RbSe$_{8}$Ti$_{5}$ in C2/m, No. 12, neutral interstitial Ti (Ti$_\text{i}$), 28-atom cell / r2SCAN / density of electronic states g(E) within roughly 0.4 eV on either side of the Fermi level 0.682 states/eV per atom
Nb3Ru4Al in P4/mmm / BEEF-vdW / calculated bandgap 0.00 eV
KLi$_{2}$SbSe$_{4}$(100) surface in I$\bar{4}$2m, No. 121, 10.5 Å film / mBEEF / ionization potential (IP) 6.29 eV
Mg$_{3}$Pb$_{4}$S$_{3}$Se$_{4}$ in R3m, No. 160 / MACE-MPA-0 (machine-learned potential) / polycrystalline shear modulus in the Voigt-Reuss-Hill approximation 24.27 GPa / E$_{VRH}$ 63.13 GPa / elastic stiffness constant C$_{11}$ 75.44 GPa / elastic stiffness constant C$_{12}$ 37.89 GPa / elastic stiffness constant C$_{13}$ 39.64 GPa / elastic stiffness constant C$_{33}$ 92.54 GPa
HfScTe$_{4}$ in P2/m, No. 10, freestanding sheet, 3 layers / LDA / density of electronic states g(E) within roughly 0.2 eV on either side of the Fermi level 0.362 states/eV per atom
ZrTiV2N4 in R-3m, P substituting for N (next to 3 Ti and 3 Zr), 4.17% P / r2SCAN / mean distance between the dopant and its 6 nearest neighbours 2.395 Å
ordered NaGa$_{0.5}$Al$_{0.5}$O$_{2}$ in I$\bar{4}$, No. 82 / MACE-MPA-0 (machine-learned potential) / elastic stiffness constant C$_{44}$ 59.13 GPa / ω$_{max}$(Γ) of the simulation cell 732.0 1/cm / VRH Poisson's ratio 0.291 / polycrystalline longitudinal sound velocity 6.101 km/s / aggregate shear-wave velocity V$_{S}$ 3.313 km/s / Debye temperature from elastic wave velocities 465.9 K
BiPd$_{2}$ in P$\bar{6}$2m, No. 189 / PBEsol / density of electronic states g(E) within roughly 0.4 eV on either side of the Fermi level 0.478 states/eV per atom
AuLa$_{4}$Pt$_{3}$ in Pmm2, No. 25, neutral interstitial La (La$_\text{i}$), 32-atom cell / HSE06 / density of electronic states g(E) within roughly 0.4 eV on either side of the Fermi level 0.621 states/eV per atom
AsSSn$_{4}$Te$_{2}$ in P2/m, No. 10, neutral Sn monovacancy (V$_\text{Sn}$) (next to 1 As, 2 S and 3 Te), 32-atom cell / HSE06 / density of electronic states g(E) within roughly 0.4 eV on either side of the Fermi level 0.375 states/eV per atom
Li$_{2}$MnSe$_{4}$Sn in I$\bar{4}$, No. 82, Sb atom occupying a Mn lattice site (Sb$_\text{Mn}$), 1 in 4 / HSE06 / calculated largest E$_{g}$ near the Fermi energy 1.114 eV / calculated HOMO-LUMO gap 0.000 eV / largest atomic spin magnetic moment 4.475 μ_B [observed: undoped Li2MnSe4Sn (orthorhombic): band gap = 2.03 eV]
Y8FeGa2 in C2/m, (110) surface, 9.5 Å film / HSE06 / work function 3.11 eV